Simulation summary

PET-OMAD-S (machine-learned potential) gives titanium molybdenum carbide (Ti₃Mo₃C₅) (Cm) a bulk modulus of 222 GPa.